{"compound": "Mg6 S5 Se1", "space_group": "C2/m", "method": "r²SCAN+rVV10", "net moment [μB/atom]": 0.00}
{"compound": "TiCd", "space_group": "P4/nmm", "method": "DFT (PBEsol)", "net moment [μB/atom]": 0.00}
{"compound": "Cl6 Li1 Rb2 Sc1", "space_group": "Fm-3m", "method": "r²SCAN+rVV10", "net moment [μB/atom]": 0.00}
{"compound": "NaCl-type BaPo", "method": "r²SCAN+rVV10", "net moment [μB/atom]": 0.00}
{"compound": "Dy2 Mn3 Si5", "space_group": "P4/mnc", "method": "r2SCAN meta-GGA", "remark": "4f moments left out; the magnetic order is undecided", "net moment [μB/atom]": 0.17}
{"compound": "Cu1 Ir1 Zr1", "space_group": "Cmcm", "method": "r2SCAN meta-GGA", "net moment [μB/atom]": 0.00}
{"compound": "Co1 O6 Y3", "space_group": "Cmc21", "method": "r2SCAN meta-GGA", "net moment [μB/atom]": 0.40}
{"compound": "Co1 Ga1 La2 O6", "space_group": "R-3", "method": "r²SCAN+rVV10", "net moment [μB/atom]": 0.00}